Task: estimate the r²SCAN on HSE06 geometries result for the Vac(Si) defect in low quartz (SiO2) (charge -1, spin 1/2, about C1 symmetry) (remark: this charge is never the stable one).
Answer: net spin on all the O atoms 1.00 electrons and net spin on all the Si atoms 0.00 electrons